Computed values

orthorhombic TiWCoPt (space group Pmmm, orthorhombic), Sc_Ti, 1/8 substitution; r²SCAN; density of states within about 0.4 eV of the Fermi energy 0.835 states/eV per atom
tetragonal La₂Co₂GeSi (space group P4mm, tetragonal); GGA-PBEsol (remark: doubtful: the average over energy may be far from the value at the Fermi level itself, and can even change the other way); density of states within about 0.4 eV of the Fermi energy 0.723 states/eV per atom; spin polarisation near the Fermi level 13.36 %
tetragonal Y₂AgSn (space group P4/mmm, tetragonal), Au_Ag, 1/8 substitution; r²SCAN; density of states within about 0.4 eV of the Fermi energy 0.715 states/eV per atom
rhombohedral Ni₃Cu₃Al₂ (space group R3m, rhombohedral), Pt_Cu (next to 4 Al, 1 Cu and 3 Ni), 1/12 substitution; LDA; density of states within about 0.4 eV of the Fermi energy 0.539 states/eV per atom
tetragonal Ru₂CuO₆ (space group P4₂/mnm, tetragonal); r²SCAN; density of states within about 0.4 eV of the Fermi energy 0.572 states/eV per atom
orthorhombic Hf₂NbAl (space group Cmcm, orthorhombic); HSE; density of states within about 0.4 eV of the Fermi energy 0.688 states/eV per atom
Y6FeIn2 (space group P-62m), Ga substituting for In, 1 in 6; HSE; density of states within about 0.4 eV of the Fermi energy 0.621 states/eV per atom; spin polarisation near the Fermi level 17.82 %; total magnetization of the cell 3.136 Bohr magnetons; highest spin magnetic moment among all atomic sites 2.954 Bohr magnetons
Ca2Pd4AlGe3 (space group P-4m2), neutral Pd vacancy (site 3 of 3), 30-atom cell; r²SCAN; density of states within about 0.4 eV of the Fermi energy 0.483 states/eV per atom
Ba2Mg4Sn3Sb (space group P-4m2), neutral Sb-on-Mg antisite (site 1 of 3), 40-atom cell; r²SCAN (remark: doubtful); density of states within about 0.4 eV of the Fermi energy 0.175 states/eV per atom
rhombohedral SrAu₂In (space group R3̄m, rhombohedral), Zn_In, 1/8 substitution; r²SCAN; density of states within about 0.4 eV of the Fermi energy 0.441 states/eV per atom
trigonal La₃Rh₂In₃ (space group P31m, trigonal), Cd_In, 1/9 substitution; r²SCAN+D3(BJ)-ATM+SOC; density of states within about 0.4 eV of the Fermi energy 0.695 states/eV per atom
hexagonal Sb₂Te; LDA; density of states within about 0.4 eV of the Fermi energy 0.165 states/eV per atom
L12 MnNi3 (space group Pm-3m), Zn substituting for Mn, 1 in 8; HSE; density of states within about 0.4 eV of the Fermi energy 0.354 states/eV per atom; spin polarisation near the Fermi level -38.16 %; total magnetization of the cell 42.29 Bohr magnetons; highest spin magnetic moment among all atomic sites 3.911 Bohr magnetons
Nb3Te4 (space group P63/m), V substituting for Nb, 1 in 12; BLYP; density of states within about 0.4 eV of the Fermi energy 0.506 states/eV per atom
cubic CoGaSn (space group F4̄3m, cubic), Al_Ga, 1/8 substitution; r²SCAN; density of states within about 0.4 eV of the Fermi energy 0.679 states/eV per atom
orthorhombic PtAuGa₂ (space group Pmc2₁, orthorhombic); r²SCAN; density of states within about 0.4 eV of the Fermi energy 0.262 states/eV per atom; isotropic shear modulus μ (Hill approximation) 43.36 GPa; Hill Young's modulus E_H 116.8 GPa; Hill-averaged Poisson ratio 0.347; aggregate compressional wave velocity V_P 3.744 km/s; speed of sound (shear waves, polycrystal) 1.813 km/s
trigonal Pt₂S₃Se (space group P3m1, trigonal), Se_S⁰ (site 3 of 6), 36-atom simulation cell; rVV10; density of states within about 0.4 eV of the Fermi energy 0.196 states/eV per atom
ZrTaSe2Te2 (space group P-3m1), neutral Te interstitial, 24-atom cell; rVV10; density of states within about 0.4 eV of the Fermi energy 0.463 states/eV per atom
tetragonal Rb₂NbBr₄I₂ (space group I4/mmm, tetragonal), V_I⁰, 36-atom simulation cell; BEEF-vdW (remark: doubtful: a missing or small moment may come from starting with too little spin, or none); density of states within about 0.4 eV of the Fermi energy 0.840 states/eV per atom
rhombohedral Fe₄CoGe₂ (space group R3̄m, rhombohedral), Co_Fe⁰ (next to 3 Co, 7 Fe and 4 Ge), 28-atom simulation cell; GGA-PBEsol; density of states within about 0.4 eV of the Fermi energy 0.619 states/eV per atom; spin polarisation near the Fermi level 1.50 %; total magnetization of the cell 34.33 Bohr magnetons; highest spin magnetic moment among all atomic sites 2.373 Bohr magnetons
trigonal Ta₁₀Ge₇ (space group P3̄1m, trigonal), In_Ge (6-fold site), 1/14 substitution; HSE; density of states within about 0.4 eV of the Fermi energy 0.390 states/eV per atom
Y2Cr2CSi2 (space group C2/m); HSE; density of states within about 0.4 eV of the Fermi energy 0.276 states/eV per atom
tetragonal Zr₂Ti₄CrN₇ (space group I4/mmm, tetragonal); r²SCAN+rVV10 (remark: not the ground state); density of states within about 0.4 eV of the Fermi energy 0.401 states/eV per atom; spin polarisation near the Fermi level -0.04 %; highest spin magnetic moment among all atomic sites 2.535 Bohr magnetons
cubic LaScNi₄ (space group F4̄3m, cubic), Sc_La⁰, 24-atom simulation cell; r²SCAN; density of states within about 0.4 eV of the Fermi energy 0.710 states/eV per atom
monoclinic Pt₃Si (space group C2/m, monoclinic), Sb_Si, 1/8 substitution; MGGAC; density of states within about 0.4 eV of the Fermi energy 0.296 states/eV per atom
monoclinic ScCu₉In₂ (space group C2/m, monoclinic); GGA-PBEsol; density of states within about 0.4 eV of the Fermi energy 0.477 states/eV per atom
Sr3PdSn3Bi2 (space group P31m), neutral Sn vacancy, 27-atom cell; LDA; density of states within about 0.4 eV of the Fermi energy 0.436 states/eV per atom
trigonal Pd₂CuIn (space group P3m1, trigonal), Li_Pd (next to 3 In and 9 Pd), x_Li = 12.5%; r²SCAN; density of states within about 0.4 eV of the Fermi energy 0.450 states/eV per atom
cubic Cr₂₃C₆ (space group Fm3̄m, cubic), N_C, 1/6 substitution; r²SCAN; density of states within about 0.4 eV of the Fermi energy 0.796 states/eV per atom
Sc4BiS2 (space group P21/m), Pb substituting for Bi, 1 in 4; GGA-PBEsol; density of states within about 0.4 eV of the Fermi energy 0.628 states/eV per atom
TiSnTaSe6 (space group P3m1), Al substituting for Sn, 1 in 4; HSE06+D3(BJ); density of states within about 0.4 eV of the Fermi energy 0.250 states/eV per atom
monoclinic HfIrNi (space group P2₁/m, monoclinic); r²SCAN; density of states within about 0.4 eV of the Fermi energy 0.675 states/eV per atom